{"compound": "non-defect Al-O bond near the interface of a-SiO2 covered by a-Al2O3", "system": "0.6 Å into the amorphous Al2O3 from interface 1, total charge 0, reaction: Al-O + H2 → Al-H + H-O", "method": "r2SCAN+rVV10", "remark": "one path at one site in one model; not checked against measurements", "initial-state energy relative to the isolated neutral site and gas-phase H2 [eV]": 0.07, "apparent reaction barrier measured from the isolated neutral site and gaseous H2 [eV]": 2.14, "ΔE_FS vs. neutral site + H2(g) [eV]": 1.48}